Compound; Symmetry; System; Theory; Remark; Workfunction [eV]
PtCoSe₄; C2/m; two-dimensional structure, 1-layer slab; SG4; -; 5.25
Pt₄Sc₅Mg(1 0 1) slab; P4/mmm; film 9.8 angstroms in thickness; mBEEF; -; 3.88
CoCdOS; -; slab cut parallel to the (100) plane, about 11 Å thick, orientation given in the ordered crystal's axes, with lead in place of the outermost cadmium; r2SCAN; doubtful: the cells may differ in a second way, such as a distortion that only some of them made, so their differences needn't come from the stated change; 4.29
Al₂VTi; -; slab cut parallel to the (100) plane, film thickness ca. 8 Å, Miller indices {110} referred to the underlying tetragonal lattice; HSE06; -; 4.26
AlZn₃Ca(1 0 0) slab; I4mm; film 8.3 angstroms in thickness; r2SCAN; -; 3.81
TaAu5; Amm2; (010) surface, 8.4 Å film; BEEF-vdW; doubtful: the cells may differ in a second way, such as a distortion that only some of them made, so their differences needn't come from the stated change; 5.00
ScNiAl4; P21/m; (110) surface, 7.6 Å film; r2SCAN+rVV10; -; 4.14
Al₄RhRu₃(1 1 0) slab; P4/mmm; film 4.2 angstroms in thickness; SOGGA; -; 4.78
AuNb₄SiC₂(112̄0) slab; P6̄m2; film 6.3 angstroms in thickness; PBEsol; -; 3.79
PdPt₄Co(1 1 0) slab; P4/mmm; film 7.7 angstroms in thickness; PBEsol; -; 5.48
AuNb(1 1 0) slab; P4/mmm; film 12.0 angstroms in thickness; rev-vdW-DF2; -; 4.56
Cs₂Ge₃Te₅(0 1 0) slab; C2/m; film 8.7 angstroms in thickness; LDA; -; 4.39
Y2ZnAl; P4/mmm; (110) surface, 7.5 Å film; HSE06; -; 3.68
YMnC2; P63/mmc; (11-20) surface, 5.0 Å film; HISS; doubtful: the cells may differ in a second way, such as a distortion that only some of them made, so their differences needn't come from the stated change; 2.26
Mo₃V(0 1 0) slab; Immm; film 4.4 angstroms in thickness; N12; -; 4.15
GaSF; R3m; two-dimensional structure, 3 ML; r2SCAN+D3(BJ); doubtful; 2.92